| Compound | Symmetry | Method | Result |
|---|---|---|---|
| fluorite-type CuAl2 | Fm-3m | DFT-r2SCAN | DOS within ~0.4 eV of EF 0.268 states/eV per atom |
| ZrRu₂Ge₂ | I4/mmm | DFT-PBEsol | DOS within ~0.4 eV of EF 0.512 states/eV per atom; G_VRH 57.25 GPa; aggregate Young's modulus Y (VRH) 155.6 GPa; single-crystal elastic constant C11 242.4 GPa; single-crystal elastic constant C12 146.5 GPa; single-crystal elastic constant C13 149.1 GPa |